DFT results

* AlClBrI (P21/m): HSE06+D3 average Al-site bond length (3 nearest neighbors) 2.249 Å